Q: What does HISS give for V_As + F near the Al2O3/In0.5Ga0.5As(001) interface with cation termination (In0.5Ga0.5As side, 2.0 Å from interface 1, i.e. the upper (001) face of In0.5Ga0.5As with cation termination meeting Al2O3) (remark: one site in one model; a metastable level in HSE06; its depth differs with its charge; the same calculation in HSE06 missed its lab check)?
A: The defect transition level (+2/+1) above E_V of In0.5Ga0.5As is 0.48 eV and the defect transition level (+1/0) above E_V of In0.5Ga0.5As is 0.23 eV.